Calculated properties

## YVS4 (P-1)
r²SCAN+D3(BJ) results
computed band gap: 1.50 eV

## In5GaAs6 (P-4m2)
PET-MAD-S 1.6 (machine-learned potential) results
energy of formation: -0.38 eV per atom